Computed values

With DFT-PBEsol, we obtain for orthorhombic HfPtO<sub>4</sub> [Cmmm, no. 65] a polycrystalline shear modulus in the Voigt-Reuss-Hill approximation of 86.45 GPa, an E<sub>Hill</sub> of 232.1 GPa, a VRH Poisson's ratio of 0.343, a v<sub>L</sub> (polycrystal) of 5.882 km s⁻¹ and a polycrystalline transverse sound velocity of 2.879 km s⁻¹.